DFT results

| compound | symmetry | case | method | remark | result |
|---|---|---|---|---|---|
| ordered Ga1.5Al1.5P2N | No. 156 | -3.6% (11-20) biaxial strain, out-of-plane dimension fixed | r2SCAN meta-GGA | - | calculated smallest direct gap 0.369 eV |
| CuInHf2O6 | No. 146 | - | RPA@r2SCAN | - | formation energy -2.68 eV per atom |
| ordered TiSSe0.5Te0.5 | No. 8 | at 1 gigapascals | mBEEF | - | density of states within about 0.2 eV of the Fermi level 0.272 states/eV per atom |
| WIr5Al4 | No. 123 | - | DFT (PBEsol) | - | formation energy -0.78 eV per atom |
| VH4 | No. 15 | keeping the SnH4 lattice | HSE06+D3(BJ) | - | largest spin moment on one atom 1.186 μB |
| Li2CaPbCl6 | No. 146 | uniaxial strain ∥ [0001]: +3% | HSE06 hybrid DFT | doubtful | hole mass (harmonic mean over directions) 2.867 m_e |
| PdNiCuSn | Pmmm | +3.6% shear strain between [001] and [010] | HSE06 hybrid DFT | - | calculated band gap 0.00 eV |
| Sr2TeSe2 | No. 139 | - | DFT (PBEsol) | - | volume 29.7 Å³ per atom |
| cesium vanadium trichloride | No. 194 | biaxially strained by +1.5% in the (0001) plane | PBEsol+DMFT | - | largest lasting moment of a d shell in the paramagnet 2.914 μB; largest instantaneous moment of a d shell 3.005 μB |
| FeNi2Ge | No. 225 | - | DFT (PBEsol) | - | calculated band gap 0.00 eV |
| FeCo2Ge4 | No. 12 | biaxially strained by +0.8% in the (001) plane | DFT (PBEsol) | - | longest distance from Ge to its first shell of neighbours 2.459 Å; strain normal to the (001) plane -0.590 % |
| RhPdNi2Ge2 | No. 99 | - | SCAN | - | density of states within about 0.2 eV of the Fermi level 0.390 states/eV per atom |
| lithium orthoniobate | No. 12 | - | r2SCAN meta-GGA | - | formation energy -2.63 eV per atom |
| α-magnesium sesquicarbide | - | biaxially strained by +2% in the (001) plane | HSE06 hybrid DFT | - | longest distance from Mg to its first shell of neighbours 2.530 Å; strain normal to the (001) plane -1.439 % |
| Mo2RuCo | P4/mmm | - | DFT (PBEsol) | - | calculated band gap 0.00 eV |
| MoCoGaC | No. 187 | - | HSE06 hybrid DFT | - | volume 11.6 Å³ per atom |